Calculated properties

With r²SCAN+U, we obtain for the monoclinic FeNbO4 (010) surface (space group P2/c) (terminated by 2 O over Fe, from the bulk band edges) an EA of 4.60 eV.
Calculations on antisite gallium on the sulfur sublattice in monoclinic AuGaS2 (space group Cc) (site 4a at 0.17 0.38 0.18) with HSE06 hybrid DFT (remark: further charges may be stable) yield a donor level (+/0) above Ev of 0.81 eV, a donor level (+/0) below Ec of 1.34 eV, an acceptor level (0/-) above Ev of 0.96 eV, an acceptor level (0/-) below Ec of 1.18 eV, a double acceptor level (-/2-) above Ev of 2.02 eV and a double acceptor level (-/2-) below Ec of 0.12 eV.
With r2SCAN meta-GGA, we obtain for a neutral tin vacancy in tetragonal TiSn2O4 (space group P42/mbc) (Sn-rich) an E_f (unrelaxed) of 4.63 eV.
With HSE06 hybrid DFT, we obtain for cobalt incorporated on the titanium sublattice in triclinic Ca4TiN4 (space group P-1) a double acceptor level (-/2-) above Ev of 2.17 eV and a double acceptor level (-/2-) below Ec of 0.32 eV.
Calculations on Mg on Tb's site in KTbS2 (space group R-3m) with r²SCAN+rVV10 with HSE06 band edges yield a ZPL energy for electron capture by the 0 charge state of 2.57 eV, a Franck–Condon relaxation energy on electron trapping by the 0 charge state of 0.89 eV, an average phonon energy for electron capture in charge state 0 of 26 meV, a Huang–Rhys factor S (lower bound, electron capture, q = 0) of 34.8, a classical CC-diagram barrier to nonradiative electron trapping by a defect of charge 0 of 0.79 eV and an emission peak energy for radiative electron capture in charge state 0 of 1.68 eV.
With HSE06 hybrid DFT, we obtain for a chemically disordered alloy of Bi2O2Te0.75Se0.25 (space group I4/mmm) an Eg to the CB edge at the BZ-boundary k-point (0.5, 0.5, 0) of 0.76 eV.
With r²SCAN+rVV10, we obtain for NiS6F2 (space group C2/m) a layer exfoliation energy of 22.9 meV/Å², a layer exfoliation energy (ΔE_exf) of 74 meV atom⁻¹, an ionisation energy I of the free-standing layer of 5.95 eV and a monolayer EA of 4.14 eV.
Calculations on an isolated Cu solute atom in orthorhombic CaIrO3 (space group Cmcm) with r2SCAN meta-GGA (remark: it replaces Ir; with a chemical potential of -0.12 eV for the replaced atom) yield an enthalpy of solution from the pure element of 0.78 eV.